Simulation summary

When Se replacing Cl (Se_Cl) (next to 1 Ag and 5 Li) in tetragonal Ag1 Cl5 Li4 (#139) (with 10% selenium) is calculated with DFT-PBE, the lattice constant a is 3.754 angstrom, the c is 26.56 angstrom, the avg. dopant–NN distance (6 neighbors) is 2.694 angstrom and the atomic volume change ΔΩ/Ω_0 is 0.545 %.